First-principles data

[DFT (PBEsol)] HfAs in R3m (remark: doubtful): mean Fermi velocity = 3.634 10⁵ m/s